Calculated properties

LC-ωPBE-D3(BJ)/SMD//B3LYP-D4 run on the aqueous cleavage of the Si-H bond of SiH(SiH3)2-H (a cluster model of silicon) by water, 2 further explicit waters, in pure water, direct path with no adduct (remark: this method missed its lab check) finished: Gibbs energy of activation at 25 °C taken as the largest increase from the reactants or any preceding minimum = 148.6 kJ/mol, log10(k_Eyring/s⁻¹) per bond at 25 °C in pure water = -13.2
r2SCAN+rVV10 run on w-GaN:Y with Y at 16.7% of cation sites, (0001) film at -2% biaxial strain, one quasi-random Ga40Y8N48 cell finished: mean Z*_⊥(Ga), perpendicular to c = 2.64 e, Z*_33(Ga), mean, with axis 3 along c = 2.77 e, mean Z*_⊥(Y), perpendicular to c = 3.28 e, Z*_33(Y), mean, with axis 3 along c = 3.44 e, mean Z*_⊥(N), perpendicular to c = -2.75 e, Z*_33(N), mean, with axis 3 along c = -2.88 e
HSE06 on r2SCAN geometries run on low-density amorphous InGaZnO4 (4.75 g/cm³), O atom (bonded to 1 In, 1 Ga and 1 Zn at 1.82 to 2.13 Å), defect-free, quenched sample 7 (remark: such values missed their lab check; a learned potential made the glass) finished: nuclear quadrupole coupling constant C_Q of ¹⁷O = 5.35 MHz
rev-vdW-DF2 run on surface reaction cyclo[C(CH2CH3)CH2CH2CH2CHCH](ads) → cyclo[C(CH2CH3)CH2CH2CHCHCH](ads) + H(ads) on Mo(321) finished: breaking C-H bond distance at the TS = 1.52 angstrom, imaginary frequency of the transition state (magnitude, rigid slab) = 897 cm^-1, net Bader charge of the adsorbate at the transition state = -1.01 e, ZPE correction to E_a,fwd = -0.18 eV
HSE06 (partly with r2SCAN force constants) + T-matrix and Boltzmann transport run on m-ZrO2, H_i center, charge +1, no free-carrier scattering, 1e20 defects/cm³, averaged over directions (remark: the same calculation in r2SCAN missed its lab check on dopants that give free carriers; the defect's scattering is probably a little low; the host's anharmonic force constants fit less well than usual) finished: lattice thermal conductivity at room temperature with a boundary scattering length of 20 nm = 4.96 W/m-K, lattice thermal conductivity at room temperature with a boundary scattering length of 100 nm = 7.39 W/m-K, lattice thermal conductivity at room temperature with a boundary scattering length of 1000 nm = 9.86 W/m-K
PW6B95-D3(BJ)//ωB97X-D3(BJ) run on vapor-phase ligand metathesis of Ir(CH2CHCH2)(CO)3 with SiH2Cl2 giving IrCl(CO)3 and SiH2ClCH2CHCH2 (remark: not checked against measurements) finished: heat of reaction ΔH at 298 K = 23.1 kJ/mol
ωB97M-V//ωB97X-D3(BJ) run on gaseous TaOCl2⁻, anion of: dichlorooxotantalum finished: ground-state spin multiplicity (2S + 1) = 1
RPBE//r2SCAN+rVV10 run on α-cristobalite SiO2(101) with a single-silanol density of 4.9 nm⁻², reaction O-AlEt2* + H → O-AlEt(CH2CH2)* + H2 (hydrogen abstraction by a radical; following O-H* + AlEt3 → O-AlEt2* + C2H6; the grafted Al is bonded to one O and one OH of the surface), 1.63 nm² cell (remark: not checked against measurements) finished: intrinsic activation energy (adsorbed state to transition state) = 0.03 eV, relative energy of the TS (separated reactants = 0) = 0.11 eV, E(TS) − E(adsorbed products) = 0.49 eV, overall kinetic barrier (largest E_later − E_earlier over all pairs of states, counting desorption) = 0.11 eV
HSE run on model 2 of the a-SiO2/a-InGaZnO4 interface with a nearby oxygen vacancy, 2.1 Å into the amorphous InGaZnO4 from interface 2 (remark: one site in one model; shallow levels aren't counted; a lower structure may be missing) finished: charge state stable throughout the band gap of amorphous InGaZnO4 = 2 e
detailed balance with unit sticking on rev-vdW-DF2 run on Ru(dmbd)(CO)3 adsorbed on Al-terminated RuAl(100), dmbd: 2,3-dimethylbutadiene (remark: this method missed its lab check on binding energies) finished: lg(k_des/s⁻¹) at T = 200 °C = 6.3, lg(k_des/s⁻¹) at T = 300 °C = 8.6, lg(k_des/s⁻¹) at T = 400 °C = 10.2
HISS run on 4H-SiC in P63mc, interstitial Au, net spin 0 μB at charge +1 and 1 μB at charge 0, in a metastable form at charge +1 (remark: one charge is never the lowest (negative U); from an extrapolated curve; such barriers missed their lab check, and real ones can be far lower) finished: classical barrier to electron trapping by the defect in charge state +1, from configuration-coordinate curves = 0.14 eV
r2SCAN+rVV10//rev-vdW-DF2 run on Si3H8* dissociation into SiH3SiH2SiH2* and H* on Si-terminated C54 TiSi2(111) with 8.8 Si adatoms per nm², 1.36 nm² cell (remark: the same calculation in rev-vdW-DF2 missed its lab check on clean surfaces' barriers; it binds differently on the clean surface) finished: transition-state energy relative to that on the clean surface, both referenced to the gas phase = 1.01 eV
r2SCAN+rVV10 run on a 6-atom Ag cluster on bare WC(0001), ending in W, unreacted with the surface (remark: this method missed its lab check; a larger cell may hold a lower, longer shape) finished: energy of the heaped or upright form less the flat-lying form = 0.54 eV
rev-vdW-DF2 run on elementary step CH3N(CH)CCHN(CH2)CH2* → CH3N(C)CCHN(CH2)CH2* + H* on the Ni-terminated (100) surface of δ-Ni2Si (axes b < a < c) (remark: this method missed its lab check) finished: E_a from the adsorbed reactant = 0.84 eV
HSE run on Si, Ir_i center, in its lowest form at each charge (remark: the spin is unsure) finished: ε(+1/0) − E_VBM at ΔV/V = -1.5% (hydrostatic) = 0.288 eV, ε(+1/0) − E_VBM at ΔV/V = +1.5% (hydrostatic) = 0.323 eV, E_v-referenced +1/0 charge-state transition energy at -2% biaxial strain in the (001) plane, most favourable orientation = 0.239 eV, E_v-referenced +1/0 charge-state transition energy at +2% biaxial strain in the (001) plane, most favourable orientation = 0.196 eV, (+1/0) charge transition level above the VBM at -1% strain under uniaxial stress along [110], most favorable defect orientation = 0.260 eV, (+1/0) charge transition level above the VBM at +1% strain under uniaxial stress along [110], most favorable defect orientation = 0.295 eV
r2SCAN on r2SCAN+rVV10 geometries run on a free-standing (100) film of 6 cation layers cut from polar orthorhombic (Pca21) Hf0.5Zr0.5O2, polar axis c, Hf and Zr in alternate planes, 1×2 cell, bare, doped with 1 Si for Hf per 51 Å² cell, dopants in the middle layers (remark: not checked against measurements; includes the doped film's leaving its phase; its sign can depend on which middle layer the dopants took) finished: doping-induced shift in the vacuum-level offset (high-E_vac side minus low-E_vac side, as assigned before doping) = -0.04 eV